Task: estimate the RPBE result for a H interstitial adjacent to the Nb vacancy (Hᵢ–V(Nb)) in niobium trialuminide (I4/mmm, tetragonal) (D0_22 structure) (remark: not checked against measurements).
Answer: formation energy relative to that of H's most stable site (extreme Al-rich limit, where a native defect costs no energy) 0.00 eV, formation energy relative to that of H's most stable site (extreme Nb-rich limit, where a native defect costs no energy) 2.57 eV and formation energy relative to that of H's most stable site (chemical potentials midway between their two extremes) 1.14 eV